First-principles data

Formula, Functional, Remark, Result
amorphous Hf0.68Ta0.32O2.16, r²SCAN, a learned potential made the glass, dielectric constant κ (static) 18.9
amorphous Fe60Co21B19, r²SCAN, a learned potential made the glass, density ρ 7.603 g/cm3; mean coordination number ⟨r⟩ 12.3; average bond length 2.466 Å; E_form 0.0112 eV/atom
amorphous Se0.77Ge0.23, r²SCAN, a learned potential made the glass, dielectric constant κ (static) 8.05
"amorphous Si-Te (50 at.% Te, balance Si)", r²SCAN with HSE06's shift, "a learned potential made the glass; this method failed a lab check: Tauc gap, between like materials", calculated Tauc optical gap 1.00 eV
amorphous Ge0.41Te0.27Sb0.19Se0.13, r²SCAN+rVV10, a learned potential made the glass, density ρ 5.439 g/cm3; Young's modulus (Y) 29.5 GPa; mean coordination number ⟨r⟩ 3.11; average bond length 2.650 Å; E_form 0.0347 eV/atom
amorphous AlLaOx (Al:La = 82:18), r²SCAN+rVV10, a learned potential made the glass, density ρ 3.957 g/cm3; Young's modulus (Y) 124 GPa; mean cation coordination number 5.04; average bond length 1.996 Å; E_form -3.33 eV/atom
amorphous Se0.447Ge0.24Te0.133Sb0.1Ga0.08, r²SCAN+D3, a learned potential made the glass, calculated electronic gap not counting tail states 1.43 eV
amorphous aluminum boron silicon oxynitride (Al0.39B0.38Si0.23O0.693N0.615), r²SCAN, a learned potential made the glass, dielectric constant κ (static) 6.97